Relaxed structures from a DFT study of these cases:
- an O vacancy near the interface of amorphous HfO2 on amorphous InGaZnO4
- an O vacancy with added H near the interface of amorphous HfO2 on amorphous InGaZnO4

They can include metastable forms and reference structures, such as a clean host or a free molecule. Learned potentials proposed many of the starting structures, and made any amorphous part.

A periodic cell (Ga20Hf40In20O160Zn20), relaxed in r2SCAN:
260
Lattice="11 0 0 0 11 0 0 0 26.3517" pbc="T T T"
O 7.962 1.093 0.077
O 6.101 8.453 0.128
In 1.747 9.338 0.294
O 5.195 0.168 0.53
O 4.429 5.788 0.473
Ga 0.871 4.368 0.724
O 3.484 8.318 0.714
O 10.366 5.614 0.851
In 9.62 2.155 0.953
Zn 5.245 2.104 1.052
O 0.216 7.983 1.135
O 7.656 9.839 1.538
O 7.2 5.464 1.647
Zn 6.983 7.521 1.61
In 1.902 1.085 1.944
In 4.875 9.637 1.872
In 9.713 9.593 1.883
O 0.761 10.328 1.89
O 0.737 2.875 1.994
O 1.845 5.415 1.986
Zn 7.291 0.665 2.07
O 3.659 2.219 2.242
Ga 9.008 5.547 2.216
In 3.646 6.662 2.24
O 8.789 7.496 2.313
O 6.627 2.48 2.422
Ga 0.668 6.82 2.504
O 9.223 3.703 2.647
O 9.277 0.877 2.672
O 5.378 7.804 2.8
Zn 2.969 3.841 2.938
Zn 6.194 4.295 2.895
O 3.215 10.501 2.878
O 1.996 7.886 3.15
O 5.861 10.925 3.423
O 4.514 4.976 3.495
O 10.456 5.974 3.634
Ga 1.617 9.677 3.61
Zn 4.246 1.002 3.754
In 0.099 3.894 3.801
Zn 8.132 2.533 3.905
O 10.331 9.343 3.951
O 1.206 0.716 4.104
O 7.625 6.05 4.519
In 9.099 7.66 4.515
In 10.172 0.439 4.614
O 1.986 4.089 4.596
In 5.771 7.267 4.777
Ga 6.825 10.456 4.891
O 3.658 6.934 4.995
O 7.276 8.724 5.011
O 6.745 3.337 5.087
O 10.135 2.731 5.196
O 8.147 0.762 5.252
O 3.719 1.826 5.407
O 2.047 9.543 5.461
In 3.612 4.92 5.591
Ga 7.227 4.897 5.902
In 1.984 0.747 6.101
Zn 5.394 2.253 6.113
Ga 2.978 8.129 6.175
O 5.608 5.699 6.348
O 5.954 0.18 6.368
O 9.89 7.619 6.455
O 10.937 10.861 6.513
O 4.721 8.614 6.756
Zn 0.34 8.919 6.778
Ga 10.548 3.188 6.943
Ga 7.7 1.075 7.116
O 0.031 4.899 7.388
O 8.29 4.998 7.394
O 1.771 7.576 7.426
Ga 4.837 10.276 7.538
O 0.935 2.07 7.588
O 3.201 4.637 7.604
Ga 9.702 6.211 7.577
Zn 5.568 7.107 7.717
O 3.107 10.894 7.736
O 6.4 2.322 7.769
O 9.124 2.278 7.757
Zn 1.661 5.762 8.124
O 8.437 10.7 8.092
In 10.359 0.549 8.464
O 7.189 7.421 8.685
O 0.531 9.696 8.84
In 7.696 3.577 8.95
Zn 1.978 2.533 9.095
O 5.706 10.563 9.116
O 4.484 6.623 9.24
Ga 4.148 4.693 9.27
O 10.219 6.819 9.288
In 7.519 9.342 9.328
Ga 2.296 10.202 9.272
Zn 5.466 1.572 9.525
O 3.856 2.84 9.561
O 6.009 4.59 9.982
Ga 10.829 8.465 10.038
O 3.565 9.1 9.996
O 2.39 5.622 10.103
O 1.96 0.681 10.272
O 9.169 4.097 10.299
O 10.116 1.151 10.438
O 7.203 2.076 10.387
In 6.26 6.699 10.513
Ga 3.134 7.333 10.518
O 9.211 9.111 10.616
Ga 9.538 5.83 10.714
O 1.311 3.19 10.834
O 1.331 8.044 11.032
O 6.377 8.86 11.114
Ga 4.871 10.04 11.079
O 4.857 0.877 11.301
In 8.418 0.861 11.619
In 3.169 2.028 11.58
O 8.074 6.494 11.575
Zn 0.612 0.423 11.689
In 10.415 3.158 11.739
Ga 1.739 4.861 11.754
O 10.883 5.361 11.845
Zn 6.536 3.225 11.852
O 4.503 6.831 11.91
O 3.403 4.044 12.18
In 8.495 8.449 12.568
O 0.046 9.849 12.587
O 4.169 9.592 12.746
Ga 4.439 5.296 12.937
Ga 0.901 8.228 12.902
O 10.35 1.508 13.014
O 8.034 10.44 13.033
O 7.346 1.973 13.081
O 2.181 1.069 13.172
O 6.075 4.508 13.206
O 1.894 6.487 13.171
Zn 5.401 8.285 13.313
O 10.247 7.448 13.415
O 0.848 3.837 13.478
Zn 7.557 5.776 13.59
O 9.067 4.632 13.92
O 7.086 7.608 13.864
Zn 3.019 10.428 13.988
Zn 10.039 10.642 13.989
Hf 10.921 5.631 14.104
O 1.76 8.765 14.539
Hf 1.058 2.134 14.557
Hf 7.142 0.83 14.69
O 4.019 5.342 14.737
Hf 2.839 7.088 15.094
O 4.653 7.937 15.131
O 5.315 1.95 15.321
O 0.398 0.282 15.47
O 8.723 10.707 15.451
O 10.413 2.698 15.645
Hf 5.171 3.945 15.618
O 1.445 5.752 15.603
O 5.933 10.452 15.588
O 2.367 2.783 15.854
Hf 8.852 4.055 15.948
O 3.008 10.738 15.887
O 7.979 2.139 15.956
O 10.027 5.764 15.96
O 6.857 4.911 16.06
Hf 5.92 8.593 16.51
Hf 9.707 1.031 16.573
Hf 1.27 9.729 16.698
Hf 4.613 0.562 16.788
O 7.729 7.885 16.874
O 2.45 7.853 17.008
O 10.817 8.149 17.091
Hf 0.538 6.217 17.349
O 4.446 3.901 17.406
O 0.319 4.093 17.574
Hf 2.235 3.368 17.742
O 10.53 10.538 17.81
O 8.671 4.543 17.882
O 5.301 7.204 17.865
O 4.907 9.758 17.907
Hf 7.083 5.955 18.037
O 6.055 1.282 18.14
Hf 9.125 8.722 18.128
O 3.566 1.736 18.227
O 2.25 10.188 18.339
O 9.462 1.885 18.375
O 2.251 5.35 18.453
O 8.054 10.379 18.643
Hf 3.551 8.31 18.825
O 1.25 2.095 19.004
Hf 5.312 2.982 19.16
Hf 10.201 3.668 19.199
O 8.287 7.103 19.205
O 6.229 4.777 19.287
O 10.752 6.029 19.293
Hf 9.881 0.355 19.696
O 1.619 7.909 19.651
Hf 2.675 0.671 19.754
Hf 6.61 0.31 19.906
O 9.997 8.975 20.001
O 3.86 6.802 20.228
O 7.005 2.345 20.275
Hf 1.669 5.939 20.312
O 4.721 1.216 20.45
O 8.88 4.609 20.459
O 3.503 9.715 20.456
O 0.732 0.02 20.622
O 0.707 4.124 20.735
O 9.981 2.146 20.759
O 4.289 3.765 20.775
Hf 9.391 6.515 20.865
O 8.347 0.162 21.04
Hf 0.73 9.04 21.096
O 6.17 9.861 21.431
O 2.455 1.856 21.493
Hf 7.678 3.581 21.712
Hf 4.561 5.625 21.731
O 0.225 7.01 21.751
Hf 0.606 2.397 21.85
O 8.095 7.747 21.866
O 6.537 5.224 22.122
O 2.501 5.801 22.173
Hf 4.301 9.311 22.29
Hf 4.258 2.293 22.36
Hf 8.056 9.683 22.406
O 2.213 8.682 22.539
O 10.183 9.493 22.636
O 8.941 5.489 22.8
O 4.188 0.216 22.895
O 6.284 2.461 22.926
O 5.095 7.408 22.871
O 8.858 2.839 23.212
O 4.19 4.227 23.272
O 0.666 0.849 23.478
Hf 7.281 6.694 23.479
Hf 1.583 6.993 23.485
O 0.524 3.447 23.564
O 8.583 0.079 24.038
O 7.249 8.741 24.088
O 3.322 2.074 24.349
Hf 9.755 4.402 24.327
Hf 10.496 10.449 24.403
Hf 7.465 1.959 24.53
O 6.184 0.338 24.637
O 0.119 6.05 24.582
O 4.025 9.279 24.554
O 3.006 6.39 24.747
O 5.888 5.904 24.833
O 0.681 8.664 24.915
Hf 4.186 0.254 24.963
Hf 1.26 2.063 25.019
Hf 4.011 4.398 25.244
O 8.523 6.391 25.172
Hf 4.622 7.469 25.382
O 8.231 3.651 25.505
O 5.553 3.182 25.837
Hf 7.345 10.031 25.79
O 10.756 3.333 25.934
Hf 10.172 7.286 25.854
O 9.342 9.26 25.911
O 10.866 0.799 25.964
O 2.283 3.718 26.046
O 2.428 0.385 26.174
Zn 6.852 4.834 26.202
